First-principles data

NiMg₄Te₄ (R3m) by r2SCAN+rVV10 -> modulus of elasticity in shear 11 GPa, modulus of elasticity in tension 30 GPa
Hg₃AgPd₄(101) surface (Cmmm) by r²SCAN -> work function φ 4.64 eV
PaLaO₄ (R3̄m) by HSE06 -> theoretical band gap E_g 4.96 eV
Zr₂CS₂(0001) surface (P3̄m1) by r²SCAN -> work function φ 6.36 eV
Sn₃Th₃Sr₂C (P6₃/mcm) by r²SCAN -> net magnetic moment μ 0.00 μB/atom
1T-VS₂ by r2SCAN+rVV10 (remark: the magnetic order is undecided) -> largest atomic magnetic moment 1.04 μB, magnetization 0.22 T, Fermi-level spin polarization magnitude 63 %, energy gain of the FM state over the most stable alternative spin configuration 3 meV per magnetic atom
RuCo₂ScB₂ (Cmmm) by r²SCAN -> formation energy -0.47 eV atom⁻¹
CaCoSi (Pnma) by r²SCAN -> modulus of elasticity in shear 49 GPa, modulus of elasticity in tension 121 GPa
Ta₈ZrGd₇O₃₂ (C2) by HSE06 -> theoretical band-gap energy (incl. SOC) 0.70 eV
YLF (YLiF₄) by rVV10 -> density 3.91 g/cc; vs expt.: density = 3.99 g/cm³ (scheelite, 300 K)
WGaB (Cmcm) by r²SCAN -> formation energy -0.14 eV atom⁻¹
ScTbCaO₄ (P2₁2₁2₁), missing O atom (V_O) by r2SCAN, against HSE06's band edges (remark: 4f levels left out) -> E_C − E_D of the O vacancy 1.82 eV, deepest defect energy level (above the VBM or below the CBM, whichever is closer) 2.91 eV
Pt₃Ni₂Mn (Pmmm) by r²SCAN -> formation energy -0.32 eV atom⁻¹
Na6Ba2SrTe6 (R-3) by PBEsol -> average surface energy of the equilibrium crystal shape 0.24 J m⁻², Wulff area fraction of the main facet family 74 %, Wulff shape flatness 1.33, elongation of the Wulff shape 1, degree of sphericity of the equilibrium crystal habit 0.84, 5 nm particle formation energy -1.166 eV atom⁻¹
ReTa₃ (Immm) by r²SCAN -> modulus of elasticity in shear 97 GPa, modulus of elasticity in tension 257 GPa
CsSc8ThGe2N6 (Pmmn) by r²SCAN -> formation energy -1.58 eV atom⁻¹